DFT results

CsRbK2BeAs2 (space group R3m)
functional: SCAN
mean electron mass: 0.29 electron masses

LaY₃Sb₂Se₂ (space group Pm, No. 6), (100) biaxial strain, ε = -1.5%
functional: r²SCAN
volume: 27.7 Å³ per atom

Fr₂Na₃I₅ (space group C2/m, No. 12)
functional: PET-MAD-S 1.6 (machine-learned potential)
volume: 44.7 Å³ per atom

Y2PtZn (space group Amm2)
functional: PET-OMAD-S (machine-learned potential)
volume: 21.8 Å³ per atom